{"compound": "gadolinium nickel aluminum silicide (Gd₂NiAl₄Si₂)", "space_group": "I4/mmm", "method": "PET-OMat-S (machine-learned potential)", "E_f [eV/atom]": -0.62}
{"compound": "Ga5Al2As4Bi3", "space_group": "R3m", "method": "OFR2", "remark": "doubtful: it includes the strain energy of another functional's geometry", "E_f [eV/atom]": -0.17}